{"compound": "ThAl", "space_group": "Cmcm, No. 63", "method": "DFT-r2SCAN", "maximum on-site magnetic moment [μ_B]": 0.15, "magnetization [T]": 0.00, "magnitude of the spin polarisation P at the Fermi energy [%]": 0.00, "energy by which FM order is favored over the best competing order [meV per magnetic atom]": -6}